formula	space group	system	functional	remark	result	experiment
monoclinic ordered YTa0.5Nb0.5O4	C2, monoclinic	-	r2SCAN meta-GGA	-	E_form -3.52 eV per atom	-
ZnCl2	R-3m	sheet, 3 layers	HSE06@PBE	-	electron affinity (EA) 3.09 eV	-
Au2O3	Fdd2	-	HSE06@PBE	-	calculated smallest valence-to-conduction band gap at the same k-point 2.778 eV	-
HfSiO4	Cmmm	-	SCAN	-	me* 0.54 m_0	-
orthorhombic GeSi2(010) surface	Imma, orthorhombic	11.7 Å slab, dangling bonds saturated with H	DFT (PBEsol)	-	z_max − z_min of the non-H nuclei in the slab 9.745 angstrom; d_min (non-H atoms only) 2.350 angstrom	-
hexagonal Pd6GeSi2(10-10) surface	P-62m, hexagonal	t_film = 22.7 Å	r2SCAN meta-GGA	-	mean nearest-neighbour (NN) spacing 2.435 angstrom; vertical distance between the film's topmost and bottommost nuclei 21.09 angstrom; separation of the closest pair of atoms 2.343 angstrom	-
Ti4CN3	R-3m	neutral C-on-N antisite (site 2 of 2), 32-atom cell	DFT (PBEsol)	-	DOS within ~0.4 eV of EF 0.344 states/eV per atom	-
GeSb2Se2Te2	-	Ge_{Sb}^× (next to 6 Te) in a sheet, relative to the pure elements, supercell of 28 atoms	DFT (PBEsol)	doubtful: it includes the strain energy of another functional's geometry	defect formation enthalpy ΔHf -0.08 eV	-
wurtzite ZnTe	P63mc	(10-10) surface, 3.7 Å film	DFT (PBEsol)	-	surface formation energy 0.26 J/m²	ZnTe (F-43m): surface energy = 0.56 J/m² ((110) face, fracture energy, fracture experiments)
monoclinic ordered Ge0.25Si0.75(100) surface	C2/m, monoclinic	19.0 Å slab, dangling bonds saturated with H	MACE-MPA-0 (machine-learned potential)	-	surface energy referenced to the bulk and molecular H2 0.114 J/m²	-
ZrNbCN	R3m	-	DFT (PBEsol)	-	E_form -1.23 eV per atom	-
Ta2AgCu3	P3m1	W substituting for Ta (next to 3 Ag, 3 Cu and 6 Ta), 12.5% W	LAK	-	DOS within ~0.4 eV of EF 0.521 states/eV per atom	-